DFT results

Formula, Symmetry, Functional, Remark, Formation energy [eV/atom]
tetragonal CaCuAl, I4/mmm, MS0, doubtful: it includes the strain energy of another functional's geometry, -0.26
rhombohedral La2Rh3Hg, R-3m, OFR2, doubtful: it includes the strain energy of another functional's geometry, -0.57
orthorhombic Zr2CoNiPd2Ge3, Amm2, DFT (LDA), doubtful: it includes the strain energy of another functional's geometry, -0.64
cubic MgAgP, F-43m, PET-OMat-S (machine-learned potential), -, -0.35
IrPd5, P-6m2, hybrid DFT (HSE06), doubtful: it includes the strain energy of another functional's geometry, 0.10
orthorhombic Ni4Cu2Ag2In3Sn, Imm2, DFT-PBEsol, -, -0.02
orthorhombic Ti3TaC3, Cmcm, PET-OMAD-S (machine-learned potential), -, -0.83
tetragonal strontium orthostannate, P42/ncm, DFT (LDA), doubtful: it includes the strain energy of another functional's geometry, -2.82
rhombohedral RuNi2Cu2, R-3m, r2SCAN+rVV10, -, 0.11
monoclinic Y2Au2Hg3, C2/m, DFT (r2SCAN), -, -0.59
monoclinic In5GaAsPSb4, Cm, PET-MAD-S 1.6 (machine-learned potential), -, -0.26
PdNiPtSi2, Pmc21, mBEEF, -, -0.53